Al3Tc3Hf2Sc4(10-11) (P-3m1) was studied in r2SCAN, where its surface formation energy equals 1.9 J/m2.
AlMg2AgS4(112) (I-42m) was studied in r2SCAN, where its surface formation energy equals 0.8 J/m2.
Be3Tc(111) (Pm-3m) was studied in r2SCAN, where its surface formation energy equals 2.2 J/m2.
The (213) surface of Ag3CdIn4 (I4/mmm) was studied in r2SCAN+rVV10, where its surface formation energy equals 0.7 J/m2.
Te3Se3(24-1) (Cm) was studied in r2SCAN+rVV10, where its surface formation energy equals 0.1 J/m2.
Within r2SCAN, Mg2LaLi(210) (Fm-3m) is found to have a surface formation energy of 0.8 J/m2.
Within r2SCAN, the (211) surface of Rb2Pd (Fm-3m) is found to have a surface formation energy of 0.2 J/m2.
Within r2SCAN, the (114) surface of Sr2MgTeO6 (I4/m) is found to have a surface formation energy of 1.5 J/m2.
LaSr2GeN(100) (Pnma) was studied in r2SCAN, where its surface formation energy equals 0.7 J/m2.
Within r2SCAN, Al2Pt5O4(10-14) (R3m) is found to have a surface formation energy of 1.7 J/m2.
Within PBEsol, GaMg3O(110) (Pm-3m) is found to have a surface formation energy of 0.9 J/m2.
Within r2SCAN+rVV10, InGeS(0001) (P3m1) is found to have a surface formation energy of 0.1 J/m2.
Within r2SCAN, Zn15CdAg5Cu15Mg4(01-12) (R-3m) is found to have a surface formation energy of 1.2 J/m2.
Within r2SCAN, AlLiRb2F6(111) (Fm-3m) (remark: may be polar) is found to have a surface formation energy of 0.8 J/m2.
Be2CdTe3(22-1) (Cc) was studied in r2SCAN+rVV10, where its surface formation energy equals 0.6 J/m2.
AlGa2OsTcGe(11-1) (C2) was studied in r2SCAN (remark: may be polar), where its surface formation energy equals 1.8 J/m2.
Within r2SCAN+rVV10, the (201) surface of K2CdGeSe4 (Pca21) is found to have a surface formation energy of 0.4 J/m2.
Gd2Te2O7(331) (Fd-3m) was studied in r2SCAN, where its surface formation energy equals 0.0 J/m2.
Within r2SCAN, the (0001) surface of Hf4InGaC2 (R3m) is found to have a surface formation energy of 1.8 J/m2.
Within r2SCAN+rVV10, W4Sc3CoY4O24(110) (Cc) (non-spin-polarized) (remark: may be polar) is found to have a surface formation energy of 1.6 J/m2.
Within r2SCAN+rVV10, the (001) surface of SiPF7 (P1) is found to have a surface formation energy of 0.1 J/m2.
NO2F(100) (Aea2) was studied in r2SCAN+rVV10 (remark: perhaps lowered by a distortion), where its surface formation energy equals 0.0 J/m2.
Within r2SCAN, the (10-12) surface of Ta2MoC3 (P63/mmc) is found to have a surface formation energy of 2.5 J/m2.
Within r2SCAN+rVV10, ZnSr2As2(010) (Ibam) is found to have a surface formation energy of 0.6 J/m2.